Simulation summary

CuSe (No. 63) by DFT (PBE) → electronic density of states near the Fermi level (within about 0.4 eV) 0.358 states/eV per atom
WMo₂TiSe₈ (No. 187) by PBE+D3(BJ) → electronic density of states near the Fermi level (within about 0.4 eV) 0.188 states/eV per atom
ordered TiGe₀.₅Si₁.₅ (No. 21) by DFT (PBE) (remark: doubtful: the average over energy may be far from the value at the Fermi level itself, and can even change the other way) → electronic density of states near the Fermi level (within about 0.4 eV) 0.365 states/eV per atom
Ag2ZnGeH8 (P3m1) by r2SCAN meta-GGA → electronic density of states near the Fermi level (within about 0.4 eV) 0.096 states/eV per atom
VNbO₄ (No. 113) by DFT (PBEsol) → electronic density of states near the Fermi level (within about 0.4 eV) 0.401 states/eV per atom, spin polarization P close to the Fermi level 86.34 %, largest local spin magnetic moment μ_spin 1.359 Bohr magnetons
PdSe (No. 84) by SCAN (remark: doubtful) → electronic density of states near the Fermi level (within about 0.4 eV) 0.154 states/eV per atom
Sr3Nb2ZrO9 (P-3m1) by DFT (PBEsol) → electronic density of states near the Fermi level (within about 0.4 eV) 0.220 states/eV per atom
Hf₆ZrC₇ (No. 166) by DFT (PBEsol) → electronic density of states near the Fermi level (within about 0.4 eV) 0.151 states/eV per atom
FeNi₂O₄ (No. 227) by DFT (PBEsol) (remark: doubtful) → electronic density of states near the Fermi level (within about 0.4 eV) 0.815 states/eV per atom
TaC (No. 186) by DFT-LDA → electronic density of states near the Fermi level (within about 0.4 eV) 0.445 states/eV per atom
Hf₃CN₂ (No. 12), C2/m site ordering, fraction of unlike pairs = 39% by DFT (PBE) → electronic density of states near the Fermi level (within about 0.4 eV) 0.252 states/eV per atom, relative energy vs. the C2/m ordering with 44% heteroatomic pairs 6.196 meV per atom
CaAgO2 (Cmme) by DFT (PBEsol) → electronic density of states near the Fermi level (within about 0.4 eV) 0.212 states/eV per atom